Simulation summary

| compound | system | functional | remark | result |
|---|---|---|---|---|
| initially bare Al(110), then modified (added Br: 6.7 per nm²) | recoil ejection of Al from the surface, kick along the outward normal to the Al atom, which has 7 Al-Al and 2 Al-Br bonds to the surface and lies 2.24 Å below the highest atom, 0.90 nm² cell at 0 K, one trajectory after a recoil of 9.541 eV, the departing fragment being the kicked atoms with any ligands that hung on them, less any that have broken away | r2SCAN molecular dynamics | - | kinetic energy associated with the fragment's normal velocity at 239.16 fs 0.75 eV; kinetic energy associated with the fragment's normal velocity at 256.16 fs 1.21 eV |
| surface-fluorinated monoclinic HfO₂(1̄11) (F areal density 18.3 nm⁻²) | recoil ejection of HfF from the surface, kick 25° from the outward normal at a random open azimuth to the group HfF as a whole, which has 3 Hf-O and 4 Hf-F bonds to the surface and whose Hf lies 1.78 Å below the highest atom, 1.31 nm² cell at 0 K, one trajectory after a recoil of 13.0 eV, the departing fragment being the kicked atoms with any ligands that hung on them, less any that have broken away | r2SCAN molecular dynamics | may be off, as the trajectory didn't conserve energy well | kinetic energy associated with the fragment's normal velocity at 183.6 fs 1.15 eV; kinetic energy associated with the fragment's normal velocity at 226.28 fs 1.29 eV; kinetic energy associated with the fragment's normal velocity at 308.32 fs 0.32 eV; kinetic energy associated with the fragment's normal velocity at 386.67 fs 0.51 eV |